Calculated properties

Crystal, Symmetry, Theory, Result
Li2Al3AsS4, P1, r²SCAN, density 2.43 g/cm³; cohesive energy 4.12 eV/atom
TaZn2Cu3O6, "C2/m, #12", r²SCAN, density 6.94 g/cm³; energy above competing phases 63 meV/atom; cohesive energy 4.89 eV/atom
Cu2Pd3Ti, "P-3m1, #164", r²SCAN, density 9.87 g/cm³; energy above competing phases 52 meV/atom; cohesive energy 4.52 eV/atom; states at Fermi level 0.19 per eV per atom
Re5WHf2Y, "Cmcm, #63", r²SCAN, density 16.18 g/cm³; energy above competing phases 16 meV/atom; cohesive energy 7.26 eV/atom; states at Fermi level 0.64 per eV per atom